DFT results

According to LDA, Hf2Zr2C3N [R-3m] (-1.2% biaxial strain in the (0001) plane) has an electronic density of states near the Fermi level (within about 0.2 eV) of 0.177 states/eV per atom.
At the SCAN level, MoSiC2 [P3m1] (uniaxial [0001] strain of +3%, laterally clamped) shows an electronic density of states near the Fermi level (within about 0.2 eV) of 0.277 states/eV per atom and a ⟨vF⟩ of 3.824 10⁵ m/s.
At the r2SCAN level, Zn2SrGe2 [I4/mmm] (at 1.5 GPa) shows a volume strain εV of -2.176 %.
At the rev-vdW-DF2 level, Hf4S5SeTe2 [P3m1] shows an E_f of -1.3 eV/atom.
At the PBEsol level, Pd3TaTi2Ge3 [Amm2] (-1.5% (100) biaxial strain) shows an electronic density of states near the Fermi level (within about 0.2 eV) of 0.502 states/eV per atom.
According to MACE-MPA-0 (machine-learned potential), SnAl2SrO6 [P4/mmm] (remark: without LO-TO splitting) has an ω_max(Γ) of 709 cm-1.
According to PBE, ZrSi2N4 [Pm] (-2.4% uniaxial strain along [010]) has a ΔE vs. the undeformed cell of 7.330 meV/atom and a uniaxial stress σ (positive in tension) of -8.041 GPa.
According to PBE+D3(BJ), WReS2Se2 [P-6m2] (+2% uniaxial strain parallel to [1-100]) has a theoretical bandgap of 0.0 eV.
According to PBE, Al4SbAs3 [P-43m] (biaxially strained by +1.5% in the (001) plane, cell otherwise fixed) has a theoretical bandgap of 0.6 eV.
At the PBEsol+D3(BJ) level, KLaO2 [R-3m] (+3.6% biaxial strain in the (10-10) plane) shows a theoretical smallest direct gap of 3.611 eV.
At the PBE level, rock-salt vanadium monohydride [Fm-3m] shows a volume of 8 Å³ per atom.
According to PBEsol, Ge3Si3N8 [Pm] (+1.5% (001) biaxial strain) has a directional harmonic mean hole mass ⟨1/mh*⟩⁻¹ of 1.178 m_e, a ΔE vs. the undeformed cell of 6.114 meV/atom and a ⟨σ∥⟩ (tension positive) of 5.763 GPa.
According to PBE, a sheet of WSeS (+2.25% uniaxial strain along a shortest lattice vector, other dimensions held) has an average distance from each atom to its closest neighbor of 2.463 Å, a geometric thickness (center to center of the outermost atoms) of 3.442 Å, a min. W–1NN distance of 2.414 Å and a longest W bond length in the first coordination shell of 2.576 Å.
According to PBEsol, PtPb4 [P4/nbm] (at 3 GPa) has a volume strain εV of -4.447 %.
According to MACE-MPA-0 (machine-learned potential), Al4PSbAs2 [I-4] (+0.8% (110) biaxial strain) has a volume of 24 Å³ per atom.
At the PBEsol level, B1 zirconium(III) nitride (uniaxial [001] strain of +2.25%, laterally clamped) shows an average distance from each atom to its closest neighbor of 2.277 Å, a min. N–1NN distance of 2.277 Å and a longest N bond length in the first coordination shell of 2.328 Å.
According to PET-MAD-S 1.6 (machine-learned potential), W2Nb [I4/mmm] (+1.6% (001) biaxial strain) has a volume of 17 Å³ per atom.
At the SevenNet-l3i5 (machine-learned potential) level, Al3Ni2Rh [P-3m1] shows a volume of 13 Å³ per atom.
According to PBE+U, NaMn4F13 [I-4] has a largest local magnetic moment (spin contribution) of 3.880 μB.
At the r2SCAN level, SnGeSi2O8 [C2] (-0.8% uniaxial strain parallel to [100]) shows a volume of 15 Å³ per atom.
According to PBEsol, Sn2LaKO6 [P4/mmm] has a volume of 13 Å³ per atom.
According to LDA, Pb2ZrSnO6 [P4/mmm] has an E_f of -2.3 eV/atom.
At the r2SCAN+D3(BJ) level, lanthanum copper oxyselenide [P4/nmm] (-2.4% (001) biaxial strain) shows a ΔE vs. the undeformed cell of 11.07 meV/atom and a ⟨σ∥⟩ (tension positive) of -4.144 GPa.
According to r2SCAN, Mo4SSeTe6 [Pm] has a theoretical bandgap of 0.7 eV.
According to PBEsol, Al3PAs2 [P63mc] (on the lattice of Ga3PAs2) has an average distance from each atom to its closest neighbor of 2.403 Å and an average nearest-neighbor distance at the 4-coordinate Al site of 2.418 Å.
According to WC, ScInGa2O6 [P-3m1] has a theoretical bandgap of 2.1 eV.
According to PBEsol+D3(BJ), quartz (silicon(IV) oxide) [P3_221] (-4.5% (0001) biaxial strain) has a ΔE vs. the undeformed cell of 15.85 meV/atom and a ⟨σ∥⟩ (tension positive) of -4.659 GPa.
According to PBEsol, Cd3ZnS2Se2 [Cmm2] has a volume of 25 Å³ per atom.
According to PBE, Co3FeNb2 [P6_3/mmc] has a net spin moment of 0.4 Bohr magnetons per atom.
At the PBEsol level, wurtzite indium monoarsenide [P6_3mc] shows a crystal density of 5.588 g/cc, an average distance from each atom to its closest neighbor of 2.634 Å, a cell length a of 4.295 Å, a cell length c of 7.058 Å and an average nearest-neighbor distance at the 4-coordinate As site of 2.636 Å. Experiment gives InAs (P63mc) a = 4.274 Å (wurtzite). Experiment gives InAs (sphalerite, F-43m) a density of 5.66 g/cm³.
According to LDA, Ru5NbAl4 [P4/m] (under +4.5% shear between [110] and [001]) has a theoretical bandgap of 0.0 eV.
At the HSE06@PBE level, BePb4S4Se [Cm] shows a theoretical smallest direct gap of 1.662 eV.